compound & symmetry & theory & result \\
\hline
Sr-Zn-Ag-Ga compound SrZn₂AgGa & I4mm & PET-MAD-S 1.6 (machine-learned potential) & second-order elastic constant C44 23.32 GPa; ν (Hill average) 0.332; longitudinal sound speed in the polycrystalline material 3.696 km s⁻¹; isotropic aggregate V_S 1.852 km s⁻¹; Θ_D (elastic) 224.4 K \\
MgCu2Ga & Fm-3m & r²SCAN & second-order elastic constant C44 75.29 GPa; ν (Hill average) 0.319; longitudinal sound speed in the polycrystalline material 4.912 km s⁻¹; isotropic aggregate V_S 2.531 km s⁻¹; Θ_D (elastic) 352.4 K \\
Rb₂NaAlF₆ (rubidium sodium aluminum fluoride) & P-3m1 & SevenNet-l3i5 (machine-learned potential) & second-order elastic constant C44 3.24 GPa; ν (Hill average) 0.264; longitudinal sound speed in the polycrystalline material 2.951 km s⁻¹; isotropic aggregate V_S 1.672 km s⁻¹; Θ_D (elastic) 210.2 K \\
Al₂BP₂As & P3m1 & PET-MAD-S 1.6+D3(BJ) (machine-learned potential) & second-order elastic constant C44 54.51 GPa; ν (Hill average) 0.235; hardness (Vickers, empirical estimate) 9.209 GPa; longitudinal sound speed in the polycrystalline material 7.554 km s⁻¹; isotropic aggregate V_S 4.447 km s⁻¹; Θ_D (elastic) 558.9 K \\
Ti8Mo2CuNi & I4/mmm & EAM (force field) & second-order elastic constant C44 84.41 GPa; ν (Hill average) 0.334; longitudinal sound speed in the polycrystalline material 5.723 km s⁻¹; isotropic aggregate V_S 2.856 km s⁻¹; Θ_D (elastic) 377.1 K \\
Cs₃NbSe₃Te & R3m & MACE-MPA-0 (machine-learned potential) & second-order elastic constant C44 9.88 GPa; frequency of the highest optical mode at Γ in the computed cell 290.7 cm-1; ν (Hill average) 0.348; longitudinal sound speed in the polycrystalline material 2.109 km s⁻¹; isotropic aggregate V_S 1.018 km s⁻¹; Θ_D (elastic) 96.72 K \\
CdHg₂S₂Se & R3m & PET-OMAD-S (machine-learned potential) & second-order elastic constant C44 11.41 GPa; ν (Hill average) 0.386; longitudinal sound speed in the polycrystalline material 3.255 km s⁻¹; isotropic aggregate V_S 1.403 km s⁻¹; Θ_D (elastic) 158.9 K \\
Ti-Al compound TiAl₄ & I4/mmm & PET-OMAD-S (machine-learned potential) & second-order elastic constant C44 34.22 GPa; ν (Hill average) 0.304; longitudinal sound speed in the polycrystalline material 6.462 km s⁻¹; isotropic aggregate V_S 3.431 km s⁻¹; Θ_D (elastic) 452.5 K \\